Simulation summary

Within rVV10, strontium hafnium zirconium oxide (Sr₂HfZr₂O₈) [C2/m] (remark: doubtful: it includes the strain energy of another functional's geometry) is found to have an alloy formation enthalpy from the C2/m parent compounds Sr₂Hf₃O₈ and Sr₂Zr₃O₈ of -2.671 meV per atom.
Within r2SCAN meta-GGA, Ti₃TaIn₂ intermetallic [P4/mmm] (pressure: 2.5 GPa) is found to have a computed band gap Eg of 0.00 eV.
Within r2SCAN meta-GGA, Mg₂Zn₂TeS₃ [Cm] is found to have a conduction-band effective mass of 0.23 m0.
cesium potassium platinum hydride (CsKPtH₂) [R3m] was studied in WC, where its computed minimum direct band gap equals 2.651 eV.
Within r2SCAN meta-GGA, NiAs-type BaO [P63/mmc] (+1.2% uniaxial strain along [1-100]) is found to have a static relative permittivity of 23.8. In the lab, unstrained BaO (Fm-3m) shows a static permittivity of 34 (298 K).
Within r2SCAN meta-GGA, magnesium nickel sulfide (MgNi₃S₄) [P-43m] (under +4.5% shear between [001] and [110]) is found to have a density of states N(E) averaged over approximately EF ± 0.2 eV of 0.796 states/eV per atom, an E_strained − E_unstrained of 2.592 meV per atom and a stress in shear of 1.076 GPa.
Within N12, rhombohedral strontium monouranate is found to have a mean atomic volume of 13.5 Å3/atom.
cobalt gallium selenide (CoGa₂Se₄) [I-42m] (-1.5% (001) biaxial strain) was studied in HISS, where its magnetic moment equals 0.00 Bohr magnetons per atom.